NH2 on Mo(110) at an initial Cp coverage of 2.3 nm⁻² (surface cell area 1.75 nm²) was studied in rev-vdW-DF2, where its Bader charge on the adsorbate (net) equals -0.53 e, its change in surface work function after adsorption equals -0.02 eV and its harmonic ν_max of the adsorbate equals 3422 cm⁻¹.

An In atom (bonded to 6 O; 2.79 Å from the defect) at interstitial H (charge -1; as a hydroxyl; nearest metals Ga at 2.4 Å, Zn at 2.6 Å, In at 2.8 Å, In at 2.9 Å and Ga at 3.2 Å) in a-In–Ga–Zn–O with cation ratio In:Ga:Zn = 1:4:1 was studied in HSE06 on r2SCAN geometries (remark: such values missed their lab check, which had only other elements; a learned potential made the glass; metals trap two of the electrons, and in HSE06 such forms are almost never as stable as charge +1; the sign means little, as η is near 1), where its ¹¹⁵In quadrupole coupling C_Q (eQV_zz/h) equals 135 MHz.

Within transition-state theory on r2SCAN+rVV10, the reaction O-H* + MoOF4 → O-MoF4(OH)* on model SiOCH: methylated a-SiO2, 2.8 Si-CH3 nm⁻², 1.4 OH nm⁻² (1.45 nm² supercell, gas pressure 10 Pa) (remark: this method missed its lab check on sticking probabilities; a higher saddle may lie on the way; an unconfirmed saddle; one patch of a glass that a learned potential made; the slab may have a lower form; with estimated vibrations) is found to have a log10 of the first-order pre-exponential factor for reaction of the adsorbed species in s⁻¹ at 250 °C of 12.4 and a common logarithm of the forward reaction rate coefficient (per second, from the adsorbed state) at 250 °C of -0.8.

the electron-attachment-induced fragmentation of vapor-phase Hf(SiH3)Cl3 into Hf(SiH3)Cl2⁻ and neutral Cl was studied in B2GP-PLYP-D3(BJ)//ωB97X-D3(BJ) (remark: not checked against measurements; a ground state's spin is unsure), where its reaction threshold energy from thermochemistry at 0 K equals 4.20 eV.

the oxygen-containing 77° asymmetric GB with boundary planes (9 -5 -4 -3) and (-3 8 -5 -7) in hcp ruthenium (energetically lowest configuration sampled, 4.35 solute atoms per square nanometre) was studied in PBEsol + Landauer transport (remark: the same calculation in r2SCAN missed its lab check on pure metals' clean boundaries), where its added area-specific resistance vs. the undoped boundary equals 0.124 fΩ m², its RA product equals 0.830 fΩ m², its electron reflection coefficient R (mean), (9 -5 -4 -3) side incidence equals 55.1 %, its electron reflection coefficient R (mean), (-3 8 -5 -7) side incidence equals 58.5 % and its specific Landauer conductance (per unit area) equals 0.6844 ×10¹⁵ S/m².

An O atom (bonded to 2 Ga at 1.79 to 1.89 Å and 1 In at 2.09 Å; 2.0 Å into the amorphous InGa3Zn2O8 from the interface) in a stack of a-HfO2/a-InGa3Zn2O8 stack was studied in HSE06 ΔSCF (remark: atoms' shifts narrowly missed their lab check; one small model of the interface), where its core-level shift (CLS) of O 1s from its mean binding energy at interior sites of the amorphous InGa3Zn2O8 equals -0.06 eV.

The etch step *NbF2 + *F → NbF3(g) (the Nb is an adatom, and takes F from the terrace) on Nb(110) + 3.3 F nm⁻² (terrace) (1.23 nm² surface cell) was studied in rev-vdW-DF2//r2SCAN+rVV10 (remark: not checked against measurements), where its activation barrier equals 0.67 eV and its reverse barrier height referenced to the adsorbed products equals 0.12 eV.

Within ωB97X-D3(BJ), gaseous MoCl2Br2⁺ (doublet, cation of: dibromodichloromolybdenum) is found to have an E_ZPE of 0.137 eV, a harmonic frequency of the softest vibrational mode of 66 cm⁻¹ and a highest harmonic frequency of 524 cm⁻¹.

Chlorine trapped by the tantalum vacancy in trigonal Ta2N in P-31m, no. 162 (Cl adjacent to 5 Ta and 4 N) was studied in RPBE on rescaled r2SCAN geometries (remark: not checked against measurements; the lowest interstitial has a host atom off its site, which may take a high barrier to reach), where its Eb of interstitial Cl to the vacancy (no ZPE, Eb > 0 for attraction) equals 4.54 eV and its trapping energy of interstitial chlorine at the vacancy (positive if trapping is favourable, including r2SCAN zero-point energy) equals 4.56 eV.

The reaction O-[C4H12NSi]* + WF6 → O-WF5* + [C4H12NSi]F at a full inhibitor layer of bis(dimethylamino)dimethylsilane (bound by SiMe2(NMe2)2 + H* → SiC4H12N* + C2H7N; 1.8 per nm²), less one molecule per cell, on amorphous Al2O3 with 7.2 OH per nm² (1.11 nm² cell) was studied in r2SCAN+rVV10 (remark: an unconfirmed saddle; one patch of a glass that a learned potential made; other bonds change too; the slab has a lower form), where its Bader charge on the reacting O atom in the transition state equals -1.30 e, its Bader charge on the reacting Si atom in the transition state equals 3.10 e, its Bader charge on the reacting W atom in the transition state equals 3.40 e and its Bader charge on the reacting F atom in the transition state equals -0.80 e.

An O atom (bonded to 2 In and 2 Zn; 3.30 Å from the defect) at an O vacancy (charge +2; the missing O was bonded to 3 In; nearest metals In at 2.3 Å, In at 2.4 Å, In at 3.0 Å, Ga at 3.5 Å and In at 3.6 Å) in underdense amorphous InGaZnO4 of density 5.53 g/cm³ was studied in DFT-r2SCAN (remark: not checked against measurements; a learned potential made the glass; includes a lasting rearrangement of the glass; without the cell's charged background, about 0.2 eV higher per unit of positive charge; with the core hole its sign may differ), where its O 1s BE shift (initial state only) vs. mean O BE of the defect-free film equals 0.62 eV and its initial-state chemical shift of the O 1s XPS binding energy from the same atom's defect-free value equals 0.42 eV.

Within RPBE//rev-vdW-DF2, adsorbed CH3 on the (111) surface of platinum (surface cell area 1.29 nm²) is found to have an average chemisorption or physisorption energy per adsorbate at 10.1 per nm², negative if bound of -1.14 eV and an average chemisorption or physisorption energy per adsorbate at 10.9 per nm², negative if bound of -0.97 eV.